Calculated properties

Within r2SCAN on r2SCAN+rVV10 geometries, a surface O atom (bonded to 3 Cu, and to Ga of the adsorbate; 0.4 Å below the adsorbate-free surface's top heavy atom) beside reacted GaEt3 (split into C4H10Ga (on O) and C2H5CuO (with CuO from the slab, with no bond to the surface)) on bare Cu2O(111) (coverage 0.81 per nm²) (remark: another termination may be more stable; the surface is metastable, as it has a lower form; includes a rearrangement of the slab; other products may be lower) is found to have a net Bader charge of the oxygen atom in the ground state of -1.15 e and a final-state Bader charge of O, including the core-hole charge of -0.76 e.
Within HISS, a near-interface B–H complex (B on the Si site) in SiO2/Si(001) (located in Si, interface 1 at a distance of 7.8 Å) (remark: one site in one model; shallow levels aren't counted) is found to have a single stable charge state over the full range of EF in the Si gap of 0.00 e.